DFT results

According to RPBE, a single Ru adatom on Ru(0001) with a 3:1 Ru:Mg mixed surface layer (remark: the same calculation in r2SCAN+rVV10 missed its lab check on metal adatoms; the added element's arrangement is assumed) has an adatom adsorption energy E_ads (gas-phase atom as zero, negative if bound) of -5.330 eV. According to r2SCAN+rVV10, a single Zn adatom on bare θ-TaN(0001), ending in Ta (remark: this method missed its lab check on metal adatoms; the program warned about an electronic state; the slab's magnetism may be an artefact) has an adatom adsorption energy E_ads (gas-phase atom as zero, negative if bound) of -2.265 eV. At the rev-vdW-DF2 level, a single Al adatom on monolayer MoS2 under 1.5% of biaxial tension (remark: the same calculation in r2SCAN+rVV10 missed its lab check on metal adatoms) shows an adatom adsorption energy E_ads (gas-phase atom as zero, negative if bound) of -1.686 eV. According to PBEsol, a single Cu atom adsorbed on a two-monolayer pseudomorphic Cu film on Ir(111) (remark: the same calculation in r2SCAN+rVV10 missed its lab check on metal adatoms; the added element's arrangement is assumed) has an adatom adsorption energy E_ads (gas-phase atom as zero, negative if bound) of -3.126 eV.